Mg6CoO8 in Fm-3m by r2SCAN+U → net magnetization 0.00 μB per atom
TlBa2Hf2TaO9 in P-3m1 by r²SCAN → shear modulus 106 GPa, modulus of elasticity 266 GPa
Pt4CuSb3 in Cmcm by r2SCAN+rVV10 → enthalpy of formation -0.31 eV/atom
CoAlO3 in R3c by r²SCAN → ρ 5.24 g/cm^3, energy above the lowest-energy combination of other phases 12 meV per atom, atomisation energy per atom 5.67 eV/atom
SrCrCoPdP3 in C2/m by r²SCAN → volume per atom 17.4 A^3/atom
perovskite CuSeO3 in Pnma by r2SCAN+U+rVV10 (remark: not an altermagnet) → current spin polarization P (maximized over direction) 0.00 %, largest altermagnetic band splitting 0.00 eV, avg. altermagnetic splitting ΔE_avg 0.000 eV
CoHf2Se6 in C2/m by r2SCAN+rVV10 → volume per atom 22.1 A^3/atom
V6C5 in P3112 by r²SCAN → net magnetization 0.00 μB per atom
beryllium diphosphide (BeP2) in I4_1/amd by the learned potential PET-MAD, at its own relaxed structure and not DFT's → V_0 (MLIP-relaxed structure) 15.94 A^3/atom, formation energy from a machine learning potential at its own optimized geometries -0.341 eV/atom, ML-potential decomposition energy (negative if stable, all structures relaxed with the same potential) 59 meV per atom
NbCoGe in P4/nmm by GGA-PBEsol → ρ 8.93 g/cm^3, energy above the lowest-energy combination of other phases 77 meV per atom, density of states at the Fermi level 0.43 per eV per atom
Li2LaV2O6 in P4/mmm, (112) surface by r²SCAN → surface formation energy 1.22 J/m2
Sr2Ga2Te5 in Cc by r²SCAN → volume per atom 35.1 A^3/atom